Calculated properties

Task: estimate the AM05 result for AuAgCs₆S₂ (P-6m2, No. 187).
Answer: volume 52.9 Å³/atom

Q: What does optPBE-vdW give for BaTiRuO6 (P-31c)?
A: The net magnetic moment is 0.22 μB/atom.

Task: estimate the r²SCAN result for InGdS₂ (R-3m, No. 166).
Answer: formation energy -1.58 eV/atom

Q: What does PBEsol give for ordered In₀.₇₅Al₀.₂₅Sb (P2/m, No. 10) (+1.2% shear deformation between [100] and [010])?
A: The mean distance to the nearest neighbour is 2.913 Å, the shortest distance from Al to its first shell of neighbours is 2.849 Å and the longest distance from Al to its first shell of neighbours is 2.879 Å.

Q: What does LDA give for CuCs₂BrCl₆ (I4/mmm, No. 139) (remark: doubtful)?
A: The hole mass (harmonic mean over directions) is 0.808 m_e.

Task: estimate the PBEsol result for CuNiNb₆ (Pm-3, No. 200).
Answer: volume 16.1 Å³/atom

Q: What does r2SCAN-L give for Cu₃Ag₂Ru (P3m1, No. 156) (+2.4% (0001) biaxial strain) (remark: doubtful)?
A: The net magnetic moment is 0.17 μB/atom.

Q: What does HISS give for FeNi (P4₂/mmc, No. 131) (initialized in the P42/mmc phase)?
A: The computed band gap is 0.00 eV.

Task: estimate the r2SCAN+rVV10 result for CdPb₃Se₄ (R-3m, No. 166).
Answer: hole mass (harmonic mean over directions) 0.258 m_e, shear modulus (Hill average) 24.56 GPa, Young's modulus (Hill average) 64.65 GPa, elastic constant C11 87.28 GPa and elastic constant C12 43.24 GPa

Q: What does r2SCAN+SOC give for In₂La (P6/mmm, No. 191)?
A: The density of states within about 0.2 eV of the Fermi level is 0.552 states/eV per atom.

Q: What does TM give for Sn₃MgN₄ (Pm-3m, No. 221)?
A: The volume is 12.7 Å³/atom.

Q: What does PBEsol give for Rb2PdNiH6 (P-3m1)?
A: The elastic constant C44 is 5.49 GPa, the Poisson's ratio (Hill average) is 0.286, the longitudinal speed of sound in a polycrystal is 3.470 km/s, the transverse speed of sound in a polycrystal is 1.901 km/s and the elastic Debye temperature is 257.2 K.

Task: estimate the PET-OMat-S (machine-learned potential) result for PbSn₄As₂ (P1, No. 1).
Answer: volume 31.7 Å³/atom

Q: What does r²SCAN give for Zn₂Rh₄Sc₂B (I4/mmm, No. 139)?
A: The density is 8.373 g/cm³, the mean distance to the nearest neighbour is 2.236 Å, the lattice constant a is 5.879 Å, the lattice constant c is 7.379 Å and the mean distance from the Zn site to its first shell of neighbours is 2.144 Å.

Task: estimate the HSE06 result for ZnCu₄Hf (F-43m, No. 216) (remark: doubtful: it includes the strain energy of another functional's geometry).
Answer: formation energy -0.12 eV/atom

Task: estimate the HSE06+D3 result for C₃H₅NS₂ (P-1, No. 2) (at a pressure of 4.5 GPa).
Answer: computed smallest direct gap 3.476 eV and hole mass (harmonic mean over directions) 0.926 m_e